DFT results

intermetallic La3Pt4Zn7 (C2/m, no. 12) | r2SCAN | formation energy: -0.8 eV per atom